- CsHg₂ in Imma, #74, r2SCAN-relaxed structure, a < b < c: r2SCAN ballistic conductance per area (across the (111) plane) 0.270 ×10¹⁵ S/m²
- LiCa₂Ge₃ in Pnnm, #58, r2SCAN-relaxed structure, c < a < b: PBEsol ballistic conductance per area (across the (001) plane) 0.309 ×10¹⁵ S/m², ballistic conductance per area (across the (100) plane) 0.123 ×10¹⁵ S/m², ballistic conductance per area (across the (010) plane) 0.0455 ×10¹⁵ S/m², ballistic conductance per area (across the (110) plane) 0.0943 ×10¹⁵ S/m², ballistic conductance per area (across the (101) plane) 0.290 ×10¹⁵ S/m², ballistic conductance per area (across the (011) plane) 0.289 ×10¹⁵ S/m²
- Mg5Tl2 in Ibam, r2SCAN structure, axes c < a < b: HSE06 ballistic conductance per area (across the (111) plane) 0.454 ×10¹⁵ S/m²
- Y₂Pd₂In in P4/mbm, #127, r2SCAN-relaxed structure: LAK ballistic conductance per area (across the (001) plane) 0.398 ×10¹⁵ S/m², ballistic conductance per area (across the (100) plane) 0.301 ×10¹⁵ S/m², ballistic conductance per area (across the (110) plane) 0.300 ×10¹⁵ S/m², ballistic conductance per area (across the (101) plane) 0.403 ×10¹⁵ S/m², ballistic conductance per area (across the (111) plane) 0.400 ×10¹⁵ S/m²